According to r²SCAN+rVV10, a surface Si atom (bonded to 3 Co and 2 Si, and to Cl and Zr of the adsorbate; level with the adsorbate-free surface's top heavy atom; one of 2 alike) beside intact adsorbed ZrCl4 on bare CoSi2(111), ending in a Si-Co-Si trilayer (coverage 0.91 per nm²) (remark: at best metastable, as a reacted form is lower) has a d_min(Si–Co) of 2.24 Å, a max. Si-Co bond distance of 2.28 Å, a shortest Si–Si bond of 2.56 Å, a d_max(Si–Si) of 2.58 Å, a length of the Si-Cl bond to the adsorbed species of 2.31 Å and a length of the Si-Zr bond to the adsorbed species of 3.01 Å.